Calculated properties

polar orthorhombic ZrO2 (space group 29) with cation-site Sc at 6.25% and compensating O vacancies on 1.56% of the O sublattice, (111) film at +3% biaxial strain, one quasi-random Zr30Sc2O63 cell; r2SCAN+rVV10 (remark: the polar phase is strongly distorted); mean Bader charge of Sc: 2.12 e; mean Bader charge of Zr: 2.69 e; mean Bader charge of O: -1.35 e
t-Hf0.5Zr0.5O2:Sc (P42/nmc) with 6.25% Sc on the cation sublattice and 1.56% charge-compensating V_O on the O sublattice, clamped to the polar phase's (001) plane at 0% biaxial strain, in its own lowest orientation, one quasi-random Hf15Zr15Sc2O63 cell; r2SCAN+rVV10; mean Bader charge of Sc: 2.13 e; mean Bader charge of Hf: 2.73 e; mean Bader charge of Zr: 2.69 e; mean Bader charge of O: -1.36 e
polar orthorhombic HfO2 (space group 29) with cation-site Sc at 6.25% and compensating O vacancies on 1.56% of the O sublattice, (111) film at 0% biaxial strain, one quasi-random Hf30Sc2O63 cell; r2SCAN+rVV10; mean Bader charge of Sc: 2.12 e; mean Bader charge of Hf: 2.73 e; mean Bader charge of O: -1.37 e